Within GGA-PBEsol, a N substitutional on O (N(O)) in rutile-type ZrO2 (1 in 16) is found to have a total magnetic moment per cell of 0.999 μ_B.
Within rSCAN, a P substitutional on Se (P(Se)) (site 2 of 3) in Hf2ZrSe6 [P-3m1, trigonal] (4.17% P) (remark: doubtful) is found to have a total magnetic moment per cell of 0.013 μ_B and a maximum spin magnetic moment on a single atom of 0.001 μ_B.
Within GGA-PBEsol, a neutral vacant Sb site (Va(Sb)) in In2AlAs2Sb [P3m1, trigonal] (24-atom cell) (remark: doubtful: the moment doesn't fit the electron count, so bands are partly filled on this k-mesh) is found to have a total magnetic moment per cell of 0.656 μ_B and a maximum spin magnetic moment on a single atom of 0.063 μ_B.
Within GGA-PBE, a Te substitutional on I (Te(I)) in Sr2H3I [P-3m1, trigonal] (1 in 4) (remark: doubtful) is found to have a total magnetic moment per cell of 0.334 μ_B and a maximum spin magnetic moment on a single atom of 0.021 μ_B.
A Ba substitutional on K (Ba(K)) (9-fold site) in K4HgP2 [R-3m, rhombohedral] (under +0.8% of biaxial strain in the (0001) plane, 6.25% Ba) was studied in PBE+D3 (remark: doubtful: the moment doesn't fit the electron count, so bands are partly filled on this k-mesh), where its total magnetic moment per cell equals 0.700 μ_B and its maximum spin magnetic moment on a single atom equals 0.120 μ_B.
A Si substitutional on Sc (Si(Sc)) in a sheet of ScTeCl (under +1% of biaxial strain in its plane, 14.3% Si) was studied in GGA-PBEsol, where its total magnetic moment per cell equals 1 μ_B and its maximum spin magnetic moment on a single atom equals 0.210 μ_B.
A neutral vacant Ti site (Va(Ti)) in TiSi3O8 [P2/m, monoclinic] (48-atom cell) was studied in r²SCAN (remark: doubtful: the moment doesn't fit the electron count, so bands are partly filled on this k-mesh), where its total magnetic moment per cell equals 2.956 μ_B and its maximum spin magnetic moment on a single atom equals 0.418 μ_B.
Within GGA-PBE, a Cd substitutional on Fe (Cd(Fe)) (site 1 of 2) in LaBiFe2O6 [R3, rhombohedral] (1 in 6) is found to have a total magnetic moment per cell of 3.997 μ_B and a maximum spin magnetic moment on a single atom of 3.758 μ_B.
Within WC, O substituting for Cl in Ca3AsCl3 [Pm-3m] (1 in 12) (remark: doubtful) is found to have a total magnetic moment per cell of 0.185 μ_B and a maximum spin magnetic moment on a single atom of 0.022 μ_B.
A Pb substitutional on Al (Pb(Al)) (next to 3 As and 1 P) in GaAl2P2As [P3m1, trigonal] (1 in 8) was studied in r²SCAN+D3(BJ) (remark: doubtful: the moment doesn't fit the electron count, so bands are partly filled on this k-mesh), where its total magnetic moment per cell equals 0.667 μ_B and its maximum spin magnetic moment on a single atom equals 0.069 μ_B.
Within PBE+D3, a Se substitutional on Cl (Se(Cl)) in B1 LiCl (1 in 27) is found to have a total magnetic moment per cell of 1 μ_B and a maximum spin magnetic moment on a single atom of 0.653 μ_B.
Within GGA-PBEsol, a Cu substitutional on Ni (Cu(Ni)) in tetragonal Sr2NiMoO6 (1 in 4) (remark: doubtful: the moment doesn't fit the electron count, so bands are partly filled on this k-mesh) is found to have a total magnetic moment per cell of 6.856 μ_B and a maximum spin magnetic moment on a single atom of 1.546 μ_B.
A P substitutional on C (P(C)) (next to 1 In and 3 V) in InVC2 [R3m, rhombohedral] (7.14% P) was studied in revPBE (remark: doubtful: the moment doesn't fit the electron count, so bands are partly filled on this k-mesh), where its total magnetic moment per cell equals 0.529 μ_B and its maximum spin magnetic moment on a single atom equals 0.103 μ_B.
Li substituting for Zn in ZnIn2S4 [I41/amd] (1 in 4) was studied in GGA-PBEsol (remark: doubtful: the moment doesn't fit the electron count, so bands are partly filled on this k-mesh), where its total magnetic moment per cell equals 0.773 μ_B and its maximum spin magnetic moment on a single atom equals 0.041 μ_B.
Within r²SCAN+D3(BJ), N substituting for O (site 5 of 6) in MgCdZnO3 [P3m1] (1 in 18) is found to have a total magnetic moment per cell of 1 μ_B and a maximum spin magnetic moment on a single atom of 0.563 μ_B.
A Cu substitutional on Mg (Cu(Mg)) (site 1 of 2) in ordered MgSn0.5Si0.5N2 [I-4, tetragonal] (1 in 8) was studied in GGA-PBEsol (remark: doubtful: the moment doesn't fit the electron count, so bands are partly filled on this k-mesh), where its total magnetic moment per cell equals 0.777 μ_B and its maximum spin magnetic moment on a single atom equals 0.345 μ_B.
A neutral vacant Al site (Va(Al)) (site 3 of 3) in Al5InN6 [P2/m, monoclinic] (24-atom cell) was studied in HSE (remark: doubtful: the moment doesn't fit the electron count, so bands are partly filled on this k-mesh), where its total magnetic moment per cell equals 0.500 μ_B and its maximum spin magnetic moment on a single atom equals 0.350 μ_B.
A neutral vacant Zr site (Va(Zr)) (4-fold site) in ordered Hf0.25Zr0.75O2 [P-42m, tetragonal] (24-atom cell) was studied in GGA-PBE, where its total magnetic moment per cell equals 4 μ_B and its maximum spin magnetic moment on a single atom equals 0.756 μ_B.
Neutral interstitial Cu (Cu(i)) in α-Mn2O3 [Ia-3, cubic] (40-atom cell) was studied in GGA-PBEsol, where its total magnetic moment per cell equals 65 μ_B and its maximum spin magnetic moment on a single atom equals 3.285 μ_B.
A C substitutional on N (C(N)) (site 5 of 8) in ordered Si1.5Ge1.5N4 [Pm, monoclinic] (6.25% C) was studied in r²SCAN, where its total magnetic moment per cell equals 1 μ_B and its maximum spin magnetic moment on a single atom equals 0.248 μ_B.
A Cd substitutional on Ag (Cd(Ag)) in Cs2AgBiBr6 double perovskite (1 in 4) was studied in LDA (remark: doubtful), where its total magnetic moment per cell equals 0.210 μ_B and its maximum spin magnetic moment on a single atom equals 0.034 μ_B.
Within RPBE, a Sn substitutional on Al (Sn(Al)) (site 1 of 2) in Hg3Al2S6 [R3, rhombohedral] (1 in 6) is found to have a total magnetic moment per cell of 0.999 μ_B and a maximum spin magnetic moment on a single atom of 0.214 μ_B.
A neutral Cd vacancy (site 6 of 6) in Cd3SSe2 [Cm] (36-atom cell) was studied in AM05 (remark: doubtful: the moment doesn't fit the electron count, so bands are partly filled on this k-mesh), where its total magnetic moment per cell equals 1.212 μ_B and its maximum spin magnetic moment on a single atom equals 0.324 μ_B.
A neutral vacant Ni site (Va(Ni)) in L12 Fe3Ni (32-atom cell) was studied in GGA-PBEsol (remark: doubtful), where its total magnetic moment per cell equals 48.5 μ_B.